DFT results

compound, case, functional, remark, result
interstitial F at the metastable form of the coincidence interface of IrAl(110) with O-terminated α-quartz SiO2(0001), "solute coverage 1 atom per 1.27 nm², 10:6 coincidence cell, 0° rotation, SiO₂ strained 1.4% and -0.6%", r2SCAN, "not checked against measurements; an idealized interface, with no sites tried inside the SiO2; the partner has distorted; the clean interface may be only metastable; the host has moments that may be an artifact", "minimum segregation energy over all sites, referenced to an interstitial site in bulk IrAl (negative = attractive) -5.95 eV"
interstitial O at the Σ5 (310)[001] symmetric tilt grain boundary in CsCl-type IrAl, one solute atom per 0.85 nm², PBEsol, not checked against measurements, "minimum segregation energy over all sites, referenced to an interstitial site in bulk IrAl (negative = attractive) -2.92 eV"
interstitial O segregated to the IrAl(110)/WC-structured TaN(0001) interface with Ta termination of the TaN, "lowest-energy interstitial position, area per solute 1.14 nm², commensurate at 9:16 surface cells, twist angle of 5.9°, in-plane strains of -0.4% and -4.2% in TaN", r2SCAN, "not checked against measurements; an idealized interface, with no sites tried inside the TaN", ΔE for moving the solute from an interstitial site in bulk IrAl to the segregation site (negative = downhill) -3.63 eV